Simulation summary

## sublimation 1/2 Hf2(hmds)2(NMe2)4Cl2(s) → HfC10ClH30N3Si2(g), molecular crystal, sp. gr. C2/c, Z(primitive) = 2
r²SCAN-D4//rev-vdW-DF2 results
remark: the same calculation in rev-vdW-DF2 missed its lab check on differences between like compounds
energy of sublimation in the static-lattice approximation: 107.3 kJ mol⁻¹
enthalpy of sublimation at 298 K, estimated as the static sublimation energy minus 2RT: 102.3 kJ mol⁻¹

## solid Ga(NMe3)H3, molecular crystal, space group R3
PBE0-D4//rev-vdW-DF2 results
remark: the same calculation in rev-vdW-DF2 missed its lab check on differences between like compounds
energy of sublimation in the static-lattice approximation: 67.6 kJ mol⁻¹
enthalpy of sublimation at 298 K: 62.7 kJ mol⁻¹
D4 London dispersion contribution to the sublimation energy (no vibrations): 53.7 kJ mol⁻¹

## solid Al2(tBu)4(N2H4)(N2H2), molecular crystal, sp. gr. C2/c, Z(primitive) = 2
PBE0-D4//rev-vdW-DF2 results
remark: the same calculation in rev-vdW-DF2 missed its lab check on differences between like compounds
energy of sublimation in the static-lattice approximation: 169.3 kJ mol⁻¹
enthalpy of sublimation at 298 K, estimated as the static sublimation energy minus 2RT: 164.4 kJ mol⁻¹
D4 London dispersion contribution to the sublimation energy (no vibrations): 132.7 kJ mol⁻¹

## Ru(C6H4F3S)(C5H5)(s), molecular crystal, sp. gr. P-1, Z(primitive) = 2
rev-vdW-DF2 results
remark: this method missed its lab check on differences between like compounds; this functional's sublimation energies depend on the pseudopotentials
energy of sublimation in the static-lattice approximation: 96.3 kJ mol⁻¹
enthalpy of sublimation at 298 K: 90.5 kJ mol⁻¹
cohesive energy of the crystal relative to unrelaxed molecules: 97.4 kJ mol⁻¹
monomer relaxation energy E(optimized) − E(crystal geometry): -1.1 kJ mol⁻¹

## sublimation Al2(dmae)2(Me)4(s) → Al2(dmae)2(Me)4(g), molecular crystal, space group Pccn, 4 formula units per primitive cell, hypothetical packing copied from the In analogue
r²SCAN+rVV10//rev-vdW-DF2 results
remark: the same calculation in rev-vdW-DF2 missed its lab check on differences between like compounds
energy of sublimation in the static-lattice approximation: 126.5 kJ mol⁻¹
enthalpy of sublimation at 298 K: 121.8 kJ mol⁻¹

## solid Ga2(tmeda)(Me)6, molecular crystal, sp. gr. P21/c, Z(primitive) = 2
r²SCAN-D4//rev-vdW-DF2 results
remark: the same calculation in rev-vdW-DF2 missed its lab check on differences between like compounds
energy of sublimation in the static-lattice approximation: 116.5 kJ mol⁻¹
enthalpy of sublimation at 298 K: 110.1 kJ mol⁻¹
D4 London dispersion contribution to the sublimation energy (no vibrations): 68.7 kJ mol⁻¹

## solid Mo(C7H7O2)(allyl)(CO)2 (C7H7O2 has SMILES COC([O-])=C1C=CC=C1), molecular crystal, sp. gr. C2/c, Z(primitive) = 4
rev-vdW-DF2 results
remark: this method missed its lab check on differences between like compounds; this functional's sublimation energies depend on the pseudopotentials
energy of sublimation in the static-lattice approximation: 119.0 kJ mol⁻¹
enthalpy of sublimation at 298 K, estimated as the static sublimation energy minus 2RT: 114.1 kJ mol⁻¹
cohesive energy of the crystal relative to unrelaxed molecules: 130.8 kJ mol⁻¹
monomer relaxation energy E(optimized) − E(crystal geometry): -11.8 kJ mol⁻¹

## sublimation of crystalline Nb4F20 as intact molecules, molecular crystal in the C2/m structure, primitive cell of 1 formula unit
r²SCAN+rVV10//rev-vdW-DF2 results
remark: the same calculation in rev-vdW-DF2 missed its lab check on differences between like compounds
energy of sublimation in the static-lattice approximation: 165.6 kJ mol⁻¹
enthalpy of sublimation at 298 K: 161.0 kJ mol⁻¹